Calculations on a C atom (in C14H17Ru; bonded to H, 2 C and Ru; one of 4 alike) of reacted Ru(EtCp)2 (split into C14H17Ru (on Al and Ru) and H (on Ru)) on bare (110) face of RuAl (coverage 1.00 per nm²) with r2SCAN on r2SCAN+rVV10 geometries (remark: other products may be lower) yield an atoms-in-molecules (AIM) charge on C in the ground state of -0.12 e, a Q_Bader of C (final state, incl. core-hole charge) of -1.16 e, a ΔN_Bader of the adsorbate (core-hole state minus ground state, overestimates charge transfer) of 0.82 and a highest minus lowest initial-state C 1s core-level shift (CLS) among like atoms of 0.56 eV.
With ωB97M-V//ωB97X-D3(BJ), we obtain for the gas-phase dissociation AlH(NMe2) → Al(NMe2) + H (remark: not checked against measurements) a dissociation energy at 0 K of 1.62 eV.
With ωB97M-V without VV10//ωB97X-D3(BJ), we obtain for gaseous TeH(SiMe3) (name: hydrido(trimethylsilyl)tellurium) (remark: not checked against measurements) a mean electronic polarisability at zero frequency of 16.1 Å³.
Calculations on the reaction Ru(EtCp)(dmpd)* → Ru(EtCp)* + dmpd* on Ru(0001) precovered with 5.0 H per nm² (1.59 nm² cell, dmpd: 2,4-dimethylpentadienyl) with rev-vdW-DF2 (remark: this method missed its lab check on clean surfaces' barriers; the search may have missed a lower arrangement of the layer; DFT didn't follow the whole path) yield a reaction barrier measured from the adsorbed reactant of 0.70 eV.
Calculations on an isolated pair of neutral P and W atoms (lowest electronic state found, head-on collision, by centre-of-mass energy) with scalar-relativistic LDA (remark: not checked against measurements) yield a r_min(E = 1000 eV) of 0.570 Å and a r_min(E = 3000 eV) of 0.4017 Å.
With r2SCAN+rVV10, we obtain for a single ruthenium adatom on the silicon (100)-(2×1) surface with one fluorine atom bonded to every dimer atom (including any reaction with the surface) (remark: this method missed its lab check; an atom lies within the surface; it reacts with the surface, and a lower structure may well be missing) a −E_ads, relative to the free atom (positive for stable adsorption) of 4.98 eV.
Calculations on a surface O atom (bonded to Ga, Zn and In; 2.6 Å below the adsorbate-free surface's top heavy atom) beside intact adsorbed RuCp2 on pristine surface of amorphous InGaZnO4 (coverage 0.86 per nm²) with r2SCAN ΔSCF on r2SCAN+rVV10 geometries (remark: its lab check passed, but had no case like this; one small patch, and a learned potential made the glass; a bond of the surface opens) yield a binding energy E_b of the oxygen 1s level with respect to the vacuum level of the surface without adsorbates (calibrated to one measured line) of 535.97 eV, an O 1s relative binding energy (substrate line set to zero) of -0.06 eV, an O 1s core-level shift excluding final-state screening, relative to the same line of the substrate of 0.01 eV and an O 1s core-level shift from the substrate line (final-state part only) of -0.07 eV.
With LC-ωPBE-D3(BJ)/SMD//B3LYP-D4 with no outer waters, we obtain for the aqueous conversion of [WO3(H3SiO4)]⁻ (tetrahedral, singlet, ligand bound by 1 O, protonated at O ×3) to [WO2(H3SiO4)(OH)2(H2O)]⁻ (octahedral, singlet, ligand bound by 1 O, protonated at O ×3) (balanced by liquid water; ligand, in any protonation state: silicate) (remark: not checked against measurements) a standard free energy change ΔG° at 25 °C of 27.0 kJ mol⁻¹.